Relaxed structures from a DFT study of interstitial Li at the threading mixed (a+c) dislocation in AlN (P63mc)

They can include metastable forms and reference structures, such as a clean host or a free molecule. Learned potentials proposed many of the starting structures, and made any amorphous part.

The defect in the dipole's cell (Al336LiN336, charge -3), relaxed in r2SCAN:
673
Lattice="18.421 -18.8895 1.8583 18.7425 18.8895 -2.6399 0 0 9.9566" pbc="T T T"
N 13.734 11.728 -1.682
N 21.329 8.986 -1.503
N 22.925 11.654 -1.508
Al 27.491 7.225 -1.394
N 16.784 11.746 -1.39
N 19.878 11.699 -1.369
Al 25.948 9.848 -1.247
Al 13.537 9.969 -1.163
N 21.637 14.377 -1.22
Al 26.066 4.57 -1.058
Al 24.437 7.204 -1.073
N 18.622 14.429 -1.141
N 15.635 14.508 -1.108
Al 15.116 7.208 -0.997
Al 22.886 9.871 -0.973
Al 24.485 12.519 -0.983
Al 23.022 4.527 -0.861
Al 18.257 7.223 -0.874
Al 21.366 7.207 -0.902
Al 16.663 9.933 -0.903
Al 19.797 9.901 -0.855
N 20.452 17.112 -0.896
Al 27.87 2.002 -0.82
Al 16.824 4.524 -0.806
Al 19.944 4.527 -0.782
Al 21.438 12.573 -0.77
Al 15.178 12.678 -0.827
N 17.39 17.186 -0.824
Al 31.367 1.234 -0.652
Al 24.8 1.864 -0.732
Al 18.342 12.613 -0.715
Al 34.518 1.022 -0.554
Al 18.652 1.83 -0.605
Al 21.732 1.828 -0.646
Al 20.166 15.294 -0.488
Al 17.144 15.346 -0.419
N 31.879 4.677 -0.257
Al 18.964 18.026 -0.177
Al 9.444 0.464 -0.07
Al 33.409 3.699 -0.051
N 7.089 4.407 -0.021
Al 6.565 0.784 0.074
Al 3.514 0.874 0.104
Al 13.171 -3.678 0.241
N 8.822 7.07 0.263
Al 5.431 3.541 0.398
N 29.003 4.616 0.352
N 10.394 9.858 0.359
N 10.376 4.261 0.472
N 27.448 7.238 0.486
Al 8.62 3.443 0.599
N 11.966 7.1 0.63
N 25.91 9.875 0.638
Al 11.769 -6.379 0.727
N 8.743 -4.671 0.662
Al 7.187 6.207 0.678
N 7.192 -7.282 0.82
Li 30.53 -6.193 0.794
Al 30.572 3.81 0.779
N 26.053 4.555 0.825
N 24.42 7.209 0.814
N 13.583 9.86 0.76
Al 29.027 6.373 0.909
N 15.144 7.166 0.918
N 22.867 9.888 0.92
N 24.437 12.56 0.904
Al 10.26 -9.031 0.998
Al 10.29 -3.87 1.03
N 13.669 4.408 0.954
N 23.029 4.518 1.032
Al 10.363 6.134 1.019
N 18.274 7.211 1.032
N 21.367 7.206 0.994
N 16.69 9.924 1.012
N 19.799 9.908 1.046
N 31.115 -4.227 1.07
N 32.771 -1.485 1.109
N 27.91 1.941 1.07
N 16.847 4.493 1.102
N 19.96 4.513 1.118
Al 27.48 8.991 1.061
N 21.411 12.602 1.128
N 15.238 12.691 1.095
Al 8.759 -6.419 1.231
N 5.865 -4.581 1.205
N 31.378 1.428 1.241
N 24.818 1.845 1.166
Al 11.949 8.984 1.15
N 18.342 12.635 1.192
N 29.56 -0.575 1.284
N 34.524 1.08 1.35
N 12.487 1.618 1.32
N 15.583 1.77 1.299
N 18.669 1.81 1.296
N 21.747 1.815 1.253
Al 25.987 6.336 1.313
N 23.522 -0.883 1.421
N 26.563 -0.785 1.368
Al 27.629 3.728 1.379
Al 13.553 6.268 1.407
Al 24.418 8.979 1.392
Al 13.654 11.678 1.399
N 20.105 15.337 1.409
Al 32.628 -3.349 1.476
N 7.813 -1.971 1.519
N 17.396 -0.908 1.542
N 20.462 -0.894 1.477
Al 12.144 3.454 1.528
Al 22.926 6.309 1.545
Al 15.101 8.999 1.484
N 17.06 15.389 1.479
N 22.236 -3.608 1.644
N 25.285 -3.589 1.618
N 28.257 -3.398 1.555
N 4.766 -1.834 1.648
N 11.306 -1.336 1.631
N 14.325 -0.988 1.627
Al 24.601 3.64 1.612
Al 16.716 6.315 1.603
Al 19.836 6.319 1.639
Al 18.23 9.02 1.615
Al 21.341 8.992 1.58
Al 22.934 11.649 1.582
N 22.322 -14.39 1.721
N 19.181 -3.604 1.71
Al 15.306 3.595 1.706
Al 21.532 3.619 1.728
Al 16.733 11.739 1.679
Al 19.859 11.69 1.711
N 18.917 18.071 1.719
N 19.21 -14.334 1.755
N 20.889 -6.317 1.824
N 23.997 -6.33 1.815
Al 7.417 -3.752 1.762
N 16.14 -3.626 1.848
Al 34.349 -0.746 1.777
Al 31.316 -0.576 1.819
N 9.414 0.491 1.794
Al 26.419 1.007 1.803
Al 18.436 3.622 1.761
N 33.385 3.789 1.823
N 16.153 -14.271 1.923
N 20.918 -11.691 1.866
N 24.062 -11.747 1.904
N 19.407 -8.995 1.941
N 22.517 -9.03 1.888
N 17.812 -6.305 1.941
N 27.166 -6.301 1.924
Al 20.247 0.915 1.933
Al 23.331 0.924 1.871
Al 29.523 1.277 1.858
Al 18.544 14.398 1.95
Al 21.602 14.357 1.869
Al 18.862 -17.965 2.015
N 17.826 -11.647 1.985
N 25.663 -9.051 1.977
Al 4.447 -3.643 2.032
Al 25.122 -1.77 2.049
Al 28.187 -1.658 1.987
N 6.572 0.819 1.964
Al 14.109 0.846 2
N 3.533 0.902 2.002
Al 17.169 0.909 1.969
Al 15.418 14.481 1.964
N 16.33 -8.98 2.135
N 13.141 -3.755 2.106
Al 22.041 -1.796 2.104
Al 33.019 2.005 2.08
Al 20.735 -15.293 2.243
N 14.764 -6.34 2.186
Al 18.972 -1.795 2.168
Al 11.172 0.532 2.175
Al 20.412 17.083 2.181
Al 17.668 -15.249 2.34
N 14.766 -11.608 2.272
Al 20.747 -4.507 2.318
Al 23.822 -4.506 2.282
Al 26.949 -4.434 2.267
Al 15.917 -1.817 2.267
Al 9.482 -1.462 2.341
Al 6.366 -1.013 2.308
N 5.448 3.569 2.305
Al 17.345 17.14 2.25
Al 22.466 -12.616 2.418
Al 22.467 -7.218 2.429
Al 17.702 -4.504 2.429
Al 12.883 -1.967 2.397
Al 3.284 -0.918 2.391
Al 19.367 -12.58 2.464
Al 20.966 -9.905 2.49
Al 24.088 -9.932 2.505
N 13.264 -8.978 2.465
Al 19.376 -7.202 2.496
Al 25.612 -7.204 2.477
N 8.63 3.439 2.488
Al 17.888 -9.883 2.62
N 11.717 -6.348 2.605
N 30.429 3.749 2.552
N 7.199 6.207 2.586
Al 16.312 -12.541 2.668
N 11.728 -11.605 2.692
Al 27.237 -9.958 2.674
Al 16.329 -7.205 2.689
Al 14.702 -4.552 2.652
Al 8.196 1.606 2.657
Al 5.122 1.746 2.681
Al 2.045 1.807 2.707
Al 28.783 -7.181 2.751
N 30.485 -6.392 2.85
N 10.158 -3.666 2.799
N 28.957 6.362 2.79
Al 14.835 -9.861 2.896
N 10.21 -9.003 2.878
Al 30.723 -4.488 2.901
Al 31.966 4.621 2.856
N 10.412 6.117 2.942
N 27.429 8.975 2.945
Al 13.294 -7.217 3.024
Al 7.091 4.375 3.043
Al 13.295 -12.496 3.072
N 8.702 -6.365 3.109
Al 11.709 -4.563 3.123
N 11.971 8.955 3.071
N 27.527 3.669 3.246
N 25.931 6.311 3.199
Al 11.789 -9.867 3.288
N 32.424 -3.371 3.335
N 13.585 6.243 3.318
Al 8.786 7.074 3.327
N 24.382 8.966 3.28
N 13.643 11.744 3.296
N 12.136 3.45 3.423
N 22.888 6.289 3.439
N 15.118 9.007 3.396
Al 10.27 -7.259 3.474
N 24.538 3.606 3.504
Al 29.095 4.609 3.47
N 16.716 6.301 3.507
N 19.816 6.303 3.539
N 18.235 9.02 3.519
N 21.326 8.987 3.476
Al 10.322 9.852 3.452
N 22.919 11.656 3.471
N 7.312 -3.665 3.626
N 15.29 3.567 3.613
N 21.487 3.592 3.626
Al 10.417 4.31 3.558
Al 27.49 7.225 3.585
N 19.865 11.703 3.611
N 16.746 11.765 3.592
N 34.288 -0.741 3.658
N 31.327 -0.578 3.692
N 26.38 0.973 3.703
N 29.503 1.257 3.746
N 18.405 3.596 3.664
Al 11.946 7.147 3.691
Al 25.946 9.848 3.732
Al 8.859 -4.631 3.783
N 20.202 0.884 3.833
N 23.28 0.895 3.772
N 18.565 14.429 3.845
N 21.617 14.378 3.761
N 18.879 -17.93 3.917
Al 7.237 -7.268 3.919
N 4.377 -3.593 3.922
N 28.167 -1.667 3.896
N 14.083 0.806 3.895
N 17.134 0.873 3.867
Al 26.066 4.569 3.921
Al 24.437 7.204 3.906
Al 13.51 9.959 3.851
N 15.431 14.559 3.88
N 21.991 -1.824 4.005
N 25.072 -1.79 3.954
N 11.154 0.556 4.049
N 33.015 2.036 3.96
Al 13.645 4.47 4.016
Al 15.111 7.213 3.987
Al 22.884 9.871 4.007
Al 24.481 12.519 3.996
N 20.748 -15.267 4.144
N 18.925 -1.828 4.066
Al 23.024 4.525 4.118
Al 18.255 7.227 4.107
Al 21.365 7.207 4.077
Al 16.657 9.942 4.079
Al 19.794 9.903 4.125
N 20.441 17.111 4.08
N 17.375 17.186 4.149
N 17.673 -15.213 4.233
N 20.699 -4.533 4.215
N 23.77 -4.533 4.184
N 26.843 -4.492 4.176
N 15.872 -1.858 4.162
Al 32.685 -1.697 4.186
N 9.429 -1.369 4.24
N 6.311 -0.958 4.209
Al 24.808 1.856 4.246
Al 27.877 1.999 4.16
Al 16.823 4.526 4.174
Al 19.944 4.528 4.197
Al 21.43 12.573 4.211
Al 15.15 12.698 4.176
N 22.467 -12.602 4.319
N 22.425 -7.235 4.33
Al 5.87 -4.602 4.306
N 17.649 -4.535 4.32
N 12.864 -2.024 4.274
N 3.231 -0.869 4.289
Al 31.374 1.208 4.323
Al 21.734 1.828 4.332
Al 18.326 12.613 4.274
N 19.361 -12.562 4.359
N 20.946 -9.904 4.388
N 24.074 -9.944 4.412
N 19.335 -7.216 4.39
N 25.547 -7.243 4.385
Al 26.581 -0.8 4.441
Al 29.555 -0.575 4.381
Al 34.494 0.99 4.416
Al 12.491 1.696 4.39
Al 15.569 1.808 4.375
Al 18.653 1.831 4.374
N 17.859 -9.877 4.511
N 14.634 -4.59 4.534
Al 23.524 -0.873 4.5
N 8.147 1.665 4.547
Al 20.135 15.294 4.487
Al 17.052 15.352 4.53
Al 17.387 -17.02 4.644
N 16.295 -12.514 4.553
N 27.22 -10.013 4.59
N 28.622 -7.295 4.646
N 16.278 -7.219 4.576
N 29.901 -4.459 4.619
Al 28.343 -3.475 4.646
Al 7.756 -2.044 4.62
Al 17.387 -0.882 4.621
Al 20.455 -0.879 4.557
N 2.003 1.85 4.606
N 5.083 1.792 4.579
Al 22.236 -3.595 4.725
Al 25.305 -3.572 4.697
Al 4.728 -1.864 4.728
Al 11.28 -1.208 4.728
Al 14.316 -0.941 4.703
N 31.884 4.674 4.722
Al 19.246 -14.368 4.839
Al 22.342 -14.416 4.796
N 14.794 -9.862 4.781
Al 19.178 -3.589 4.793
Al 18.953 18.022 4.801
N 13.255 -12.489 4.948
Al 20.936 -11.7 4.946
N 13.231 -7.243 4.907
Al 20.889 -6.305 4.902
Al 23.983 -6.314 4.884
Al 16.144 -3.601 4.936
Al 9.443 0.465 4.909
Al 33.41 3.689 4.926
Al 16.208 -14.312 5.016
Al 24.061 -11.751 4.973
Al 19.423 -8.992 5.023
Al 22.519 -9.022 4.963
Al 25.648 -9.037 5.043
Al 17.822 -6.293 5.026
Al 27.091 -6.272 4.982
Al 30.258 -6.321 5.009
N 11.619 -4.642 4.989
N 7.088 4.408 4.958
Al 17.863 -11.662 5.072
Al 6.564 0.785 5.053
Al 3.511 0.874 5.083
N 11.74 -9.883 5.169
Al 16.361 -8.979 5.224
Al 13.169 -3.678 5.22
N 8.818 7.074 5.243
Al 14.787 -6.322 5.282
N 29.004 4.615 5.33
N 10.376 9.857 5.344
Al 14.824 -11.629 5.367
N 10.21 -7.288 5.353
Al 5.43 3.541 5.377
N 10.376 4.264 5.45
N 27.449 7.237 5.465
Al 13.308 -8.992 5.56
N 8.739 -4.672 5.642
Al 8.62 3.445 5.578
N 11.963 7.111 5.607
N 25.909 9.875 5.616
Al 11.768 -6.379 5.706
Al 7.185 6.208 5.659
Al 11.786 -11.635 5.792
N 7.189 -7.282 5.799
Al 30.575 3.805 5.752
N 26.053 4.556 5.803
N 24.418 7.209 5.793
N 13.516 9.962 5.754
N 13.668 4.416 5.932
Al 29.028 6.372 5.887
N 15.125 7.199 5.895
N 22.864 9.888 5.898
N 24.436 12.558 5.883
Al 10.259 -9.031 5.977
Al 10.288 -3.871 6.009
N 27.911 1.943 6.05
N 23.028 4.518 6.009
Al 10.362 6.139 5.997
N 18.268 7.219 6.009
N 21.365 7.207 5.972
Al 27.48 8.991 6.04
N 16.673 9.942 5.984
N 19.792 9.91 6.024
N 32.74 -1.524 6.095
N 24.818 1.843 6.142
N 16.841 4.503 6.08
N 19.958 4.517 6.096
Al 11.926 9 6.143
N 21.405 12.601 6.107
N 15.19 12.746 6.078
Al 8.757 -6.42 6.21
N 5.857 -4.581 6.185
N 31.375 1.429 6.213
N 21.746 1.817 6.231
N 18.323 12.637 6.176
N 26.566 -0.798 6.329
N 29.549 -0.565 6.265
N 34.513 1.079 6.317
N 12.487 1.62 6.298
N 15.583 1.773 6.277
N 18.668 1.813 6.274
Al 25.987 6.336 6.291
N 23.523 -0.881 6.398
Al 27.629 3.73 6.357
Al 13.548 6.278 6.388
Al 24.417 8.979 6.37
Al 13.464 11.867 6.394
N 20.116 15.34 6.381
N 17.09 15.409 6.423
N 17.345 -16.984 6.539
N 28.292 -3.411 6.541
N 7.811 -1.972 6.498
N 17.396 -0.906 6.52
N 20.463 -0.893 6.455
Al 12.144 3.458 6.505
Al 22.924 6.31 6.523
Al 15.063 9.055 6.462
Al 30.025 -4.253 6.579
N 22.24 -3.605 6.624
N 25.302 -3.575 6.598
Al 32.379 -3.324 6.647
N 4.76 -1.834 6.626
N 11.306 -1.334 6.61
N 14.325 -0.987 6.605
Al 24.601 3.64 6.589
Al 16.704 6.331 6.579
Al 19.83 6.323 6.616
Al 18.217 9.029 6.594
Al 21.336 8.994 6.559
Al 22.931 11.648 6.56
N 22.32 -14.391 6.7
N 19.207 -14.338 6.734
Al 7.412 -3.752 6.74
N 19.182 -3.603 6.689
Al 34.331 -0.751 6.725
Al 15.304 3.599 6.685
Al 18.432 3.627 6.738
Al 21.531 3.621 6.705
Al 16.689 11.747 6.665
Al 19.848 11.691 6.691
N 18.931 18.075 6.697
N 20.917 -11.691 6.845
N 20.887 -6.316 6.802
N 23.989 -6.326 6.789
N 16.14 -3.626 6.827
Al 31.305 -0.577 6.789
N 9.413 0.491 6.772
Al 23.33 0.926 6.849
Al 26.419 1.003 6.772
Al 29.526 1.291 6.842
N 33.386 3.786 6.802
Al 21.607 14.357 6.845
N 16.151 -14.274 6.901
N 24.061 -11.746 6.882
N 19.406 -8.995 6.92
N 22.516 -9.029 6.867
N 17.811 -6.305 6.919
N 27.107 -6.267 6.879
N 6.571 0.819 6.942
Al 17.169 0.911 6.947
Al 20.246 0.917 6.911
Al 18.559 14.406 6.915
Al 18.855 -17.97 6.995
N 17.825 -11.648 6.964
N 25.659 -9.046 6.955
Al 4.436 -3.643 7.01
Al 25.117 -1.759 7.033
Al 28.177 -1.626 6.97
Al 14.109 0.847 6.978
N 3.53 0.901 6.981
Al 15.518 14.498 6.97
N 16.33 -8.98 7.113
N 30.294 -6.158 7.127
N 13.141 -3.755 7.084
Al 18.973 -1.794 7.147
Al 22.041 -1.793 7.083
Al 33.017 2.003 7.061
Al 20.733 -15.294 7.221
N 14.764 -6.34 7.165
Al 15.917 -1.816 7.246
Al 11.172 0.533 7.153
Al 17.365 17.149 7.225
Al 20.421 17.083 7.159
Al 17.664 -15.256 7.317
N 14.767 -11.609 7.25
Al 20.75 -4.506 7.297
Al 23.828 -4.502 7.259
Al 26.925 -4.433 7.275
Al 9.481 -1.461 7.319
Al 6.363 -1.013 7.286
N 5.448 3.57 7.283
Al 19.366 -12.582 7.442
Al 22.465 -12.616 7.397
N 13.264 -8.978 7.443
Al 22.463 -7.216 7.409
Al 17.703 -4.503 7.407
Al 12.884 -1.966 7.376
Al 3.278 -0.919 7.368
Al 20.965 -9.905 7.469
Al 24.087 -9.931 7.485
Al 19.375 -7.202 7.475
Al 25.598 -7.199 7.469
N 8.63 3.439 7.466
N 30.43 3.745 7.526
Al 16.312 -12.544 7.646
Al 17.887 -9.884 7.598
N 11.717 -6.348 7.583
Al 14.703 -4.552 7.63
Al 8.195 1.606 7.635
N 7.202 6.211 7.566
N 11.729 -11.606 7.67
Al 27.23 -9.951 7.674
Al 16.329 -7.205 7.667
Al 28.765 -7.107 7.682
Al 5.12 1.747 7.659
Al 2.042 1.806 7.685
N 10.159 -3.666 7.777
Al 31.965 4.62 7.832
N 28.959 6.361 7.768
Al 14.836 -9.862 7.874
N 10.21 -9.003 7.857
N 10.415 6.119 7.919
N 27.43 8.974 7.923
Al 13.296 -12.498 8.05
Al 13.294 -7.218 8.002
Al 7.092 4.378 8.022
N 8.702 -6.366 8.088
Al 11.71 -4.563 8.101
N 11.979 8.955 8.054
N 27.527 3.673 8.223
N 25.932 6.312 8.177
Al 11.789 -9.868 8.266
N 13.585 6.242 8.298
Al 8.795 7.085 8.305
N 24.383 8.966 8.259
N 12.136 3.45 8.401
Al 29.096 4.608 8.448
N 22.888 6.289 8.417
N 15.137 8.988 8.362
Al 10.36 9.94 8.39
Al 10.27 -7.26 8.452
N 24.535 3.611 8.48
Al 10.418 4.311 8.535
N 16.72 6.295 8.483
N 19.817 6.301 8.516
N 18.242 9.013 8.496
N 7.314 -3.666 8.604
N 32.544 -3.257 8.553
N 34.345 -0.686 8.615
N 15.289 3.566 8.592
N 18.405 3.594 8.641
N 21.486 3.592 8.604
N 31.34 -0.547 8.664
N 26.365 0.991 8.672
N 29.504 1.272 8.73
Al 11.946 7.153 8.669
Al 8.86 -4.631 8.76
N 17.133 0.873 8.845
N 20.2 0.884 8.811
N 23.276 0.897 8.75
N 18.874 -17.933 8.896
Al 7.236 -7.268 8.897
N 4.38 -3.594 8.898
N 25.067 -1.783 8.937
N 28.114 -1.583 8.851
N 14.083 0.806 8.873
N 33.021 2.044 8.945
N 18.925 -1.829 9.045
N 21.99 -1.824 8.983
N 11.154 0.556 9.027
Al 13.644 4.469 8.993
N 20.748 -15.267 9.122
N 15.873 -1.859 9.141
N 17.671 -15.214 9.21
N 20.705 -4.532 9.193
N 23.788 -4.528 9.158
N 26.899 -4.469 9.164
Al 32.779 -1.533 9.192
N 9.43 -1.369 9.217
N 6.313 -0.959 9.187
N 19.361 -12.562 9.337
N 22.469 -12.6 9.298
N 22.431 -7.231 9.31
Al 5.872 -4.603 9.283
N 17.651 -4.535 9.298
Al 30.867 -3.826 9.282
N 12.865 -2.024 9.252
N 3.237 -0.869 9.266
N 20.948 -9.902 9.367
N 24.08 -9.938 9.391
N 19.337 -7.215 9.369
N 25.562 -7.225 9.376
Al 26.555 -0.766 9.435
Al 29.552 -0.568 9.356
Al 12.491 1.696 9.368
Al 15.569 1.807 9.353
N 16.295 -12.514 9.531
N 17.86 -9.877 9.489
N 28.673 -7.235 9.542
N 14.635 -4.59 9.512
Al 20.454 -0.879 9.536
Al 23.519 -0.872 9.482
N 8.148 1.665 9.525
Al 17.38 -17.023 9.617
N 27.233 -9.999 9.582
N 16.279 -7.219 9.555
Al 7.758 -2.044 9.597
Al 17.387 -0.882 9.599
N 5.085 1.792 9.557
N 2.008 1.852 9.583
Al 22.246 -3.595 9.702
Al 25.329 -3.571 9.684
Al 28.37 -3.37 9.662
Al 4.732 -1.865 9.705
Al 11.281 -1.208 9.705
Al 14.316 -0.941 9.682
Al 19.245 -14.369 9.816
Al 22.342 -14.415 9.775
N 14.795 -9.862 9.759
Al 19.182 -3.589 9.771
N 13.256 -12.489 9.926
Al 20.937 -11.699 9.924
Al 22.523 -9.019 9.941
N 13.232 -7.243 9.885
Al 20.892 -6.304 9.881
Al 23.995 -6.308 9.865
Al 16.146 -3.601 9.914
Al 16.208 -14.313 9.994
Al 24.064 -11.747 9.952
Al 19.424 -8.992 10.002
Al 25.66 -9.026 10.021
Al 17.824 -6.293 10.004
Al 27.168 -6.273 9.957
N 11.621 -4.641 9.967
Al 17.863 -11.662 10.05
N 11.741 -9.884 10.147
Al 16.361 -8.979 10.203
Al 14.824 -11.629 10.345
N 10.212 -7.288 10.33
Al 14.788 -6.322 10.26
Al 13.308 -8.992 10.538
Al 11.787 -11.635 10.77
N 17.358 -16.97 11.515
